Computed values

ordered Ta0.5Nb0.5Sb [Imm2]; r2SCAN+rVV10; magnetic moment per atom 0.00 μ_B/atom
barium yttrium tungsten arsenide (Ba3YWAs5) [P-1]; DFT-HSE06; calculated bandgap energy 1.01 eV